Computed values

1. tetragonal VCuGa2 (P4/mmm, tetragonal), neutral missing Cu atom (Va_Cu), 32-atom cell: GGA-PBEsol DOS within ~0.4 eV of EF 0.438 states/eV per atom
2. rhombohedral Sr2NiGe (R3m, rhombohedral): r²SCAN DOS within ~0.4 eV of EF 0.821 states/eV per atom
3. Ta7W5 (Cmmm): r2SCAN+SOC DOS within ~0.4 eV of EF 0.806 states/eV per atom
4. monoclinic TiRh2Fe (C2/m, monoclinic): GGA-PBEsol DOS within ~0.4 eV of EF 1.110 states/eV per atom, degree of spin polarisation around EF -23.46 %, GH 96.61 GPa, Young's modulus (Voigt–Reuss–Hill average) 250.1 GPa, largest on-site spin moment 2.222 μB, polycrystalline Poisson's ratio ν (Hill average) 0.294
5. TaFePd14 (P4/mmm): r²SCAN DOS within ~0.4 eV of EF 0.886 states/eV per atom, degree of spin polarisation around EF -14.67 %, largest on-site spin moment 3.604 μB
6. tetragonal V5Se4 (I4/m, tetragonal), vanadium-site Y (Y_V) (12-fold site), 1 in 15: r²SCAN DOS within ~0.4 eV of EF 0.738 states/eV per atom
7. orthorhombic LaCu2Au (Cmcm, orthorhombic): HSEsol DOS within ~0.4 eV of EF 0.426 states/eV per atom, max. Γ phonon freq. (computed cell) 176.3 cm⁻¹
8. orthorhombic Mg2Cd2S3Te (Cmmm, orthorhombic), neutral missing Te atom (V_Te), 32-atom cell: TPSS DOS within ~0.4 eV of EF 0.094 states/eV per atom
9. tetragonal Ti2HfIr2CoGa2 (P-4m2, tetragonal): OFR2 DOS within ~0.4 eV of EF 0.725 states/eV per atom
10. tetragonal Co5Pt2Pd (I4/mmm, tetragonal), Co-site Ni (Ni_Co) (next to 8 Co and 4 Pt), 1 in 20: GGA-PBEsol DOS within ~0.4 eV of EF 1.163 states/eV per atom, degree of spin polarisation around EF -60.10 %, net spin magnetic moment per cell 39.37 μB, largest on-site spin moment 1.840 μB
11. Sc2Au3In (P-3m1), neutral Sc vacancy (next to 8 Au and 6 In), 36-atom cell: r²SCAN DOS within ~0.4 eV of EF 0.484 states/eV per atom
12. TiAl3-type TaPd3, Pd-site Zn (Zn_Pd) (site 1 of 2), 1 in 27: r²SCAN DOS within ~0.4 eV of EF 0.379 states/eV per atom
13. cubic K2HfTaO6 (Fm-3m, cubic), K-site Sr (Sr_K), 1 in 8: GGA-PBEsol DOS within ~0.4 eV of EF 0.425 states/eV per atom
14. LaFeAl11 (P-1), neutral H interstitial, 26-atom cell: GGA-PBEsol DOS within ~0.4 eV of EF 0.448 states/eV per atom
15. TiRh3 (Pm-3m), Lu substituting for Ti, 12.5% Lu: TM DOS within ~0.4 eV of EF 0.898 states/eV per atom
16. tetragonal Ni8Au (I4/mmm, tetragonal), neutral missing Ni atom (V_Ni) (next to 2 Au and 10 Ni), 27-atom cell: GGA-PBEsol DOS within ~0.4 eV of EF 1.517 states/eV per atom, degree of spin polarisation around EF -63.13 %, net spin magnetic moment per cell 13.63 μB, largest on-site spin moment 0.652 μB
17. hexagonal zirconium(II) oxide: vdW-DF-cx DOS within ~0.4 eV of EF 0.101 states/eV per atom
18. Mg3Pt12Bi (P4/mmm), Ni substituting for Pt (site 3 of 5), 1 in 24: GGA-PBEsol DOS within ~0.4 eV of EF 0.688 states/eV per atom, degree of spin polarisation around EF -2.24 %, largest on-site spin moment 0.281 μB
19. Hf3Ir2Au3 (P-62m): GGA-PBEsol (remark: doubtful) DOS within ~0.4 eV of EF 0.494 states/eV per atom
20. tetragonal MgMnAu14 (P4/mmm, tetragonal), neutral missing Au atom (V_Au) (site 2 of 5), 32-atom cell: BEEF-vdW DOS within ~0.4 eV of EF 0.355 states/eV per atom, degree of spin polarisation around EF -16.31 %, net spin magnetic moment per cell 9.037 μB, largest on-site spin moment 4.153 μB
21. cubic V6WGe (Pm-3, cubic), W-site Mn (Mn_W), 1 in 4: r2SCAN+rVV10 DOS within ~0.4 eV of EF 0.849 states/eV per atom
22. orthorhombic Sc2IrCrO8 (Cmmm, orthorhombic): PBEsol+U DOS within ~0.4 eV of EF 0.472 states/eV per atom, degree of spin polarisation around EF 17.88 %, largest on-site spin moment 2.066 μB
23. rhombohedral Hf6ZrCN6 (R3m, rhombohedral), neutral missing N atom (V_N) (site 3 of 6), 56-atom cell: AM05 DOS within ~0.4 eV of EF 0.295 states/eV per atom
24. cubic CaMgAg4 (F-43m, cubic), Mg-site Cd (Cd_Mg), 1 in 4: r²SCAN DOS within ~0.4 eV of EF 0.449 states/eV per atom